Computed values

- cubic La2O3: DFT (r2SCAN) energy released on reaction with ice 0.71 eV per molecule, mass of H₂O taken up from ice in the first step relative to the material's initial mass 5.5 %
- SrAl4O7 (#15): DFT (r2SCAN) (remark: the crystal is unstable) energy released on reaction with ice 0.49 eV per molecule
- GaSiO3 (#1): DFT (r2SCAN) (remark: the crystal is unstable) energy released on reaction with ice 0.78 eV per molecule
- MgAl10O16 (#160): DFT (r2SCAN) (remark: the crystal is unstable) energy released on reaction with ice 0.50 eV per molecule
- Magnéli phase V5O9: r2SCAN+U energy released on reaction with ice 0.47 eV per molecule
- CrVO4-type VPO4: r2SCAN+U energy released on reaction with ice 0.26 eV per molecule
- Ca(VO)2(PO4)2 (#43): r2SCAN+U energy released on reaction with ice 0.05 eV per molecule
- Sr5P8 (#12): DFT (r2SCAN) energy released on reaction with ice 1.33 eV per molecule, mass of H₂O taken up from ice in the first step relative to the material's initial mass 3.8 %
- MgAlCrO4 (Imma): r2SCAN+U energy released on reaction with ice 0.15 eV per molecule